1. gas-phase reaction MoI4 + CH3OH → Mo(CH3O)I3 + HI: ωB97X-D3(BJ) d(Mo–O) of the new bond in the first product 1.82 Å, Mayer bond order of the new Mo-O bond in the first product 1.06, Hirshfeld charge of Mo in the first product 0.48 e, newly formed H–I bond distance in product 2 1.61 Å, Mayer bond index for the H-I bond formed in the second product 0.99